According to r²SCAN+D3, Nb5Ga3 (I4/mcm) has a lattice constant a of 10.268 Å and a lattice constant c of 5.024 Å. In the lab, Nb5Ga3 (I4/mcm) shows a = 10.32, c = 5.06 Å (W5Si3 type).
At the revPBE level, LaVI₅O₁₆ (P2₁/c, No. 14) shows a lattice constant a of 7.901 Å, a b-axis length of 18.622 Å, a lattice constant c of 13.083 Å and a β of 123.89 deg.